When an O atom (bonded to 3 In; 3.05 Å from the defect) at an O vacancy holding one H (charge +1; as H on metal; the missing O was bonded to 3 In and 1 Zn; nearest metals In at 1.9 Å, In at 2.5 Å, In at 2.5 Å, Zn at 2.6 Å and In at 3.3 Å) in a-InGaZnO (In:Ga:Zn = 5:1:3) is calculated with r2SCAN (remark: such values missed their lab check; a learned potential made the glass; includes a lasting rearrangement of the glass), the ¹⁷O QCC (C_Q) is 4.68 MHz and the asymmetry parameter of the nuclear quadrupole interaction is 0.65.

We ran ωB97M-V/C-PCM//B3LYP-D4 on the aqueous cleavage of the B-N bond of B(NH2)(OH)-NHB(NH2)2 (a cluster model of boron nitride) by HF2⁻ (explicit solvation by 3 further H2O, 1 mol dm⁻³ etchant, by an associative mechanism) (remark: this method missed its lab check) and found that its G(TS4) − G(separated reactants) for B-N cleavage at 25 °C is 38.6 kJ/mol and its free energy of the product complex with respect to the isolated reactants at 25 °C is -19.0 kJ/mol.

When one H2 molecule in amorphous InGaZnO4 (at one cell's lowest site, centred 2.01 Å from the nearest atom of the undisturbed glass, closest contact H to Zn 2.00 Å, at rest) is calculated with r2SCAN+rVV10 (remark: a learned potential made the glass; for the intact gas, which may also react with the glass), the sum of the net Bader charges of the molecule's atoms is 0.01 e, the intramolecular bond distance is 0.765 Å, the maximum displacement magnitude among the glass matrix atoms is 0.12 Å and the deformation energy of the glass is 0.04 eV.

We ran HSE06 ΔSCF on r2SCAN+rVV10 geometries on a C atom (in C8H21HfN2O2; bonded to 2 H, O and C; one of 2 alike) of the adsorbed product of the step O-Hf(NEtMe)3* + glycol → O-Hf(NEtMe)2(OCH2CH2OH)* + HNEtMe (earlier: Hf(NEtMe)4 binds at O-H and loses NEtMe as HNEtMe) on α-cristobalite SiO2(101) with 4.9 single silanols per nm² (coverage 0.61 per nm²) (remark: not checked against measurements; the product may have lower forms) and found that its core-level C 1s binding-energy shift (relative to C bonded to 2 H, O and C in gaseous glycol) is 0.08 eV.

We ran B2GP-PLYP-D3(BJ)//ωB97X-D3(BJ) on the gas-phase dissociative ionization e⁻ + NbO2F → NbO2⁺ + F + 2 e⁻ (remark: not checked against measurements) and found that its minimum energy thermochemically required for the reaction at 0 K is 13.74 eV.

When Heusler Pd2ZrAl (Fm-3m) is calculated with PBEsol (remark: not checked against measurements; the phonons aren't converged; the lattice has imaginary phonons at 295 K in one or more functionals), the resistivity–mean free path product, constant-λ approximation is 10.9 ×10⁻¹⁶ Ω m².

When an O vacancy near the interface of a SiO2 layer on the polar faces of GaN (4.8 Å inside the a-SiO2 layer, measured from interface 2 with the N-face (000-1) of GaN, site bonded to 2 Si atoms) is calculated with HISS (remark: one site in one model; a nearby site is lower; a lower state of another sort isn't counted; the same calculation in HSE06 missed its lab check), the defect transition level (+2/0) above E_V of GaN is 1.61 eV.

When the surface dissociation step CH3CH2CH2C* + * → CH3CH2CHC* + H* on Co/Si-terminated CoSi(100) is calculated with RPBE//rev-vdW-DF2, the reaction barrier measured from the adsorbed reactant is 0.59 eV.

When N on O's site near the interface of amorphous HfO2 on amorphous InGa3Zn2O8 (6.4 Å into the amorphous InGa3Zn2O8 from interface 1) is calculated with r2SCAN (remark: one site in one model; shallow levels aren't counted), the thermodynamically stable charge state with E_F at the valence band maximum of amorphous InGa3Zn2O8 is 1 e and the stable charge state at the CBM of amorphous InGa3Zn2O8 is -1 e.

When the gas-phase ion-pair formation e⁻ + RuHCl3 → RuHCl2⁺ + Cl⁻ + e⁻ is calculated with B2GP-PLYP-D3(BJ)//ωB97X-D3(BJ) (remark: not checked against measurements; a ground state's spin is unsure), the minimum energy thermochemically required for the reaction at 0 K is 8.65 eV.

When the reaction Si-H + H2S → Si-SH + H2 of one molecule with one Si-H bond in hydrogenated amorphous silicon carbonitride (SiCN:H) with 39% H (modelled as Si36N22C28H54) (at one 1.5 Å bond picked as typical, with the attacked Si bonded to 1 H, 1 N and 2 C, and the leaving H to 1 Si) is calculated with PBE0-D3(BJ) on r2SCAN+rVV10 geometries (remark: barely checked against measurements; the glass is a bond-switching model; probably about 0.2 eV too low, to judge by coupled cluster on molecules), the energy of the activated complex relative to the free gas and the bare glass is 1.70 eV and the activation barrier ΔE‡ referenced to the molecule's most stable precursor state at the bond is 2.21 eV.

We ran ωB97M-V/SMD//B3LYP-D4 with no outer waters on [Pd(NH2OH)(OH)(H2O)2]⁺ dissolved in water (square planar, singlet, ligand bound by 1 amine N, protonated at O on N; ligand, in any protonation state: hydroxylamine) and found that its Wiberg bond index (WBI) for Pd–N(amine) is 0.46, its Wiberg bond order of the Pd–hydroxide bond is 0.51 and its Wiberg bond order between Pd and coordinated water is 0.24.

When the reaction Hf-O + H2O → Hf-OH + H-O of one molecule with one Hf-O bond in a-HfSiO4 (at the saddle point of the reaction at a single typical 2.07 Å bond, target Hf 6-fold coordinated by O, leaving O 3-fold by Hf at 98° and 138° to the bond) is calculated with r2SCAN+rVV10 (remark: a learned potential made the glass; other bonds change too; the attacked bond doesn't fully break), the ν_imag (rest of the glass frozen) is 786 cm^-1, the Hf–O distance (attacked atom to leaving atom) is 2.14 Å, the distance of the molecule's oxygen atom from the attacked hafnium atom is 2.38 Å, the d(O_molecule–H_transferred) is 1.28 Å and the distance d(O–H) between the leaving and transferred atoms is 1.19 Å.

When O interstitial in amorphous In-Ga-Zn-O (In:Ga:Zn = 2:1:3) (at a site where it rests at charge 0 as a peroxide ion, with O bonded to Zn at 2.14 Å, In at 2.27 Å, In at 2.34 Å, and O bonded to Zn at 2.06 Å, Zn at 2.07 Å, Ga at 2.23 Å) is calculated with HISS (remark: a learned potential made the glass; not checked against measurements, and a related check on crystals missed; one site in one model; includes a lasting rearrangement of the glass), the trap depth E_c − E_t (2−/0) is 0.62 eV and the trap level E_t − E_v (2−/0) is 2.52 eV.

When monoclinic (P21/c) Hf0.5Zr0.5O2 with Lu on 3.12% of the cation sites and Ta on 3.12% of the cation sites (stress-free, one quasi-random Hf15Zr15LuTaO64 cell) is calculated with HSE06 (remark: not checked against measurements), the shortest edge length of the pseudo-cubic unit cell is 5.141 Å, the intermediate pseudocubic lattice constant is 5.186 Å and the longest pseudocubic lattice parameter is 5.314 Å.

When the reaction N-H* + Ru(tmm)(CO)3 → N-Ru(CO)3(tmm·H)* (with one of the surface's NH2 pulled off it and onto the Ru in the product's settled form, so that the unit has no bond to the surface; Ru(tmm)(CO)3 = tricarbonyl(trimethylenemethane)ruthenium) on AlN(0001), with NH2 on three in four of the top Al atoms and NH3 on the rest (1.00 nm² cell) is calculated with r2SCAN+rVV10 (remark: this method missed its lab check on barriers; a lower path may exist; other bonds change too; the polar slab has an unscreened field), the activation barrier relative to the adsorbed state is 2.57 eV and the transition-state energy referenced to the reactants at infinite separation is 2.04 eV.